Calculated properties

compound & case & method & remark & Arrhenius activation energy Ea,des for desorption of the intact molecule, T = 250 °C [eV] & lg(k_des/s⁻¹), molecular desorption, T = 150 °C & lg(k_des/s⁻¹), molecular desorption, T = 250 °C & lg(k_des/s⁻¹), molecular desorption, T = 350 °C \\
\hline
amorphous SiO₂ surface with an OH density of 4.1 nm⁻² & H2O adsorbed on a full inhibitor layer of ethanol (bound by EtOH + OH* → C2H5O* + H2O; 3.4 per nm²), supercell area of 1.45 nm² & transition-state theory on rev-vdW-DF2//r²SCAN+rVV10 & r2SCAN+rVV10 missed its lab check on layers' densities and losses; one patch of a glass that a learned potential made; the slab has a lower form & 0.44 & 11.2 & 12.2 & 12.9 \\